Calculated properties

1. ScHOSe (space group P2_1/m): DFT-PBEsol static k value 17.6
2. RbLiHgTe2 (space group I-4m2): DFT-r2SCAN (remark: doubtful) static k value 14.3
3. TlTaO4 (space group P2/c): DFT-PBEsol static k value 22.4
4. AlZn2SbO6 (space group R3): DFT-PBEsol static k value 15.7
5. Mg2YTaO6 (space group R3): DFT-PBEsol static k value 16.3
6. Na2UO4 (space group Pbam): DFT-r2SCAN static k value 10.3
7. hexagonal La2O3 (space group P-3m1), uniaxial strain ∥ [11-20]: -1%: DFT-PBEsol static k value 25.9 [expt.: unstrained La2O3 (hexagonal, P-3m1): static permittivity 30]
8. ordered GaP0.5As0.5 (space group Cm), (010)-plane biaxial strain: +1%: DFT-r2SCAN static k value 12.6
9. B4P3As (space group I-42m): DFT-PBEsol (remark: doubtful) static k value 9.7
10. Cs2MgSnTe4 (space group I-42m): DFT-PBEsol static k value 9.5
11. CaSnSeO6 (space group P312): DFT-PBEsol static k value 10.6
12. Li6UO6 (space group R-3m), +1% biaxial strain in the (0001) plane: DFT-PBEsol static k value 7.0
13. MgPbSSe (space group P-6m2): DFT-PBEsol (remark: doubtful) static k value 34.9
14. Zn3S2Se (space group P6_3mc): DFT-PBEsol static k value 9.3
15. Al7As4Sb3 (space group R3): DFT-PBEsol static k value 12.6
16. ScGaAl2O6 (space group P-3m1), constrained to the ScInAl2O6 lattice: DFT-PBEsol static k value 18.0